| crystal | symmetry | case | method | remark | surface energy γ [J m-2] |
|---|---|---|---|---|---|
| Sn(TeO$_{3}$)$_{2}$ | No. 14 | (10-2) surface | r2SCAN+rVV10 | - | 0.77 |
| Mg$_{2}$NiGa | No. 216 | (331) surface, NM calculation | r2SCAN | perhaps lowered by a distortion | 0.76 |
| PbAs$_{2}$Te$_{4}$ | No. 11 | (001) surface | r2SCAN+rVV10 | - | 0.21 |
| K$_{2}$InGaSn$_{4}$ | No. 9 | (11-1) surface | r2SCAN+rVV10 | may be polar | 0.61 |
| Cs4Al2O4(O2) | P-1 | (100) surface | r2SCAN | - | 0.10 |
| ordered Cd$_{0.5}$Zn$_{0.5}$P$_{2}$ | No. 20 | (111) surface | r2SCAN | - | 0.68 |
| MoTc$_{4}$Si$_{3}$ | No. 12 | (11-2) surface | r2SCAN | - | 2.31 |
| Al$_{4}$SnSb$_{2}$Se | No. 121 | (100) surface | r2SCAN | - | 0.68 |
| HgBe3Te4 | I-42m | (111) surface | r2SCAN+rVV10 | may be polar | 0.64 |
| Sc$_{4}$Zr$_{2}$SiS$_{5}$ | No. 12 | (10-1) surface | r2SCAN | - | 0.76 |
| MgFeScO$_{4}$ | No. 91 | (001) surface | r2SCAN+U | - | 1.48 |
| SrAl2Ge2As2 | R-3m | (01-18) surface | r2SCAN+rVV10 | - | 1.04 |